Simulation summary

crystal & system & functional & remark & result \\
\hline
hydrolysis of the Si–Ge bond in the SiGe cluster model SiHF$_2$-GeH$_3$ by H2O in aqueous solution & associative mechanism, in pure water, 3 extra water molecules treated explicitly & ωB97M-V/C-PCM//B3LYP-D4 & this method missed its lab check & Gibbs free energy of the reactant complex relative to the separated reactants at 25 °C 20.9 kJ mol⁻¹; first transition-state Gibbs energy referenced to infinitely separated reactants (silicon–oxygen bond formation and 2 hydrogen transfers, 25 °C) 58.5 kJ mol⁻¹; free energy ΔG of the reaction intermediate referenced to infinitely separated reactants (adduct, 25 °C) 37.0 kJ mol⁻¹; Gibbs free energy ΔG at 25 °C of the second transition state, involving cleavage of the Si–Ge bond and 2 hydrogen transfers, referenced to infinitely separated reactants 71.3 kJ mol⁻¹; G$_{rel}$ of the product complex (25 °C, reference: infinitely separated reactants) -87.3 kJ mol⁻¹ \\
aqueous cleavage of the Si-O bond of Si(C(CH3)3)(OH)2-OSiH3 (a cluster model of a low-k film or a silane's monolayer) by F⁻ & 3 added explicit waters, c(etchant) = 1 mol/L, along the associative path & ωB97M-V/C-PCM//B3LYP-D4 & this method missed its lab check & Gibbs free energy of the reactant complex relative to the separated reactants at 25 °C 14.6 kJ mol⁻¹; activation free energy from the separated reactants to the first transition state (Si–F bond formation) at 25 °C 62.9 kJ mol⁻¹; free energy ΔG of the reaction intermediate referenced to infinitely separated reactants (adduct, 25 °C) 44.9 kJ mol⁻¹; Gibbs energy of the Si–O cleavage transition state (TS2) at 25 °C measured from the reactants at infinite separation 80.5 kJ mol⁻¹; G$_{rel}$ of the product complex (25 °C, reference: infinitely separated reactants) 29.5 kJ mol⁻¹ \\
hydrolysis of the Si-Si bond in SiF$_3$-SiH$_3$ (a cluster model of silicon) in aqueous solution & associative mechanism, in pure water, 3 extra water molecules treated explicitly & LC-ωPBE-D3(BJ)/SMD//B3LYP-D4 & this method missed its lab check & Gibbs free energy of the reactant complex relative to the separated reactants at 25 °C 23.4 kJ mol⁻¹; Gibbs free energy of the first transition state (Si-O bond formation and H transfer) relative to the separated reactants at 25 °C 51.4 kJ mol⁻¹; free energy ΔG of the reaction intermediate referenced to infinitely separated reactants (adduct, 25 °C) 18.6 kJ mol⁻¹; ΔG‡ of TS2 for Si–Si scission with 3 H transfers at 25 °C, measured from the separated reactants 112.7 kJ mol⁻¹; G$_{rel}$ of the product complex (25 °C, reference: infinitely separated reactants) -84.2 kJ mol⁻¹ \\
aqueous-phase Si–O bond scission by HF + H$_3$O⁺ in the SiO$_2$ model cluster Si(OSiH$_3$)$_3$-OH & 3 extra explicit H2O, [preassociated etchant] = 1 M, associative mechanism & PBE0-D3(BJ)/SMD//B3LYP-D4 & this method missed its lab check & Gibbs free energy of the reactant complex relative to the separated reactants at 25 °C 19.8 kJ mol⁻¹; first transition-state Gibbs energy referenced to infinitely separated reactants (silicon–fluorine bond formation and 2 hydrogen transfers, 25 °C) 77.3 kJ mol⁻¹; ΔG(INT1, adduct) at 25 °C relative to separated reactants 55.7 kJ mol⁻¹; Gibbs free energy change from the separated reactants to the second intermediate, an adduct, at 25 °C 42.0 kJ mol⁻¹; Gibbs free energy change from the isolated reactants to transition state 3 (silicon–oxygen bond scission) at 25 °C 50.4 kJ mol⁻¹; G$_{rel}$ of the product complex (25 °C, reference: infinitely separated reactants) 10.2 kJ mol⁻¹ \\